Within HSE06, interstitial As in Ga3AlP4 (space group P-43m) (an ordered alloy) (remark: the guest may have taken a host atom's site) is found to have a distance from the As atom to its nearest neighbour, P (charge +1) of 2.33 Å.